First-principles data

When SrPd5 (10-10) (P6/mmm) deposited on KNdS2 (10-14) (R-3m) is calculated with r2SCAN+rVV10 (remark: this method failed a lab check: work of separation), the separation work is 1.28 J/m^2. When a strontium nitride bromide (0001) (R-3m)/lithium fluoride (100) (Fm-3m) heterostructure is calculated with r2SCAN+rVV10 with HSE06 band edges, the valence band discontinuity ΔEv (positive if higher in the film) is 3.33 eV and the conduction band discontinuity ΔEc (positive if higher in the film) is -5.64 eV. We ran HSE06 with spin–orbit coupling on the In0.4375Al0.4375Ga0.125As0.875P0.125/Zn0.5625Cd0.4375S0.375Te0.625 heterojunction (substrate: InP(110)) and found that its valence band discontinuity ΔEv (positive if higher in the first layer) is 0.0332 eV, its computed bandgap of the first layer is 1.33 eV and its computed bandgap of the second layer is 1.47 eV. We ran r2SCAN+rVV10 with HSE06 band edges on the Pt5Se4 (001) (P21/c)/Gd3BiO3 (100) (C2/m) contact (remark: this method failed a lab check: a barrier's change between two metals on one substrate; 4f levels left out) and found that its electron Schottky barrier is 1.03 eV and its hole Schottky barrier is -0.412 eV. We ran r2SCAN+rVV10 on an indium oxybromide/WSeTe heterobilayer and found that its binding energy Eb is 12.7 meV/Å², its interlayer distance is 3.70 angstrom and its interface dipole Δ is 0.0628 eV. When copper germanium sulfide (010) (Cc) deposited on polonium dioxide (110) (Fm-3m) is calculated with r2SCAN+rVV10, the separation work is 1.24 J/m^2, the shortest nearest-neighbor distance across the interface is 1.80 angstrom and the interface dipole Δ is 2.17 eV. We ran r2SCAN+rVV10 on gold (100) (Fm-3m) deposited on Sr3Sn2O7 (100) (Cmcm) (remark: this method failed a lab check: work of separation) and found that its separation work is 0.839 J/m^2. When zinc (0001) (P63/mmc) deposited on rubidium telluride (111) (Fm-3m) is calculated with r2SCAN+rVV10 (remark: this method failed a lab check: work of separation), the separation work is 0.355 J/m^2. When amorphous Zn0.6Ba0.4O in contact with gallium nitride is calculated with r2SCAN with hybrid band edges (remark: a learned potential made the glass; this method failed a lab check: barrier for electrons), the electron injection barrier is 0.553 eV. We ran r2SCAN+rVV10 on gadolinium vanadate (110) (I41/amd) deposited on strontium metaantimonate (11-20) (P-31m) and found that its separation work is 1.70 J/m^2, its shortest nearest-neighbor distance across the interface is 2.06 angstrom and its interface dipole Δ is 0.0405 eV. When zirconia (111) (Fm-3m) deposited on molybdenum ditelluride (0001) (P63/mmc) is calculated with r2SCAN+rVV10, the separation work is 0.470 J/m^2, the shortest nearest-neighbor distance across the interface is 3.44 angstrom and the interface dipole Δ is 0.442 eV. When the In0.4375Ga0.5625As/In0.4375Ga0.5625P heterojunction (substrate: In0.375Al0.625As(001)) is calculated with HSE06 with spin–orbit coupling, the conduction band discontinuity ΔEc (positive if higher in the second layer) is 0.517 eV, the valence band discontinuity ΔEv (positive if higher in the first layer) is 0.287 eV, the computed bandgap of the first layer is 0.719 eV and the computed bandgap of the second layer is 1.52 eV.